First-principles data

- K₂AgAuS₂ (P6̄m2): HSE06 hybrid DFT formation energy -0.7 eV per atom
- Ag₂In₂Te₃Se (Pc): DFT (PBEsol) formation energy -0.3 eV per atom
- Pt₅CuP (P4/mmm): RPA@PBEsol (remark: doubtful: it includes the strain energy of another functional's geometry) formation energy -0.2 eV per atom
- CuNi₅Al₂ (I4/mmm): DFT (PBEsol) formation energy -0.4 eV per atom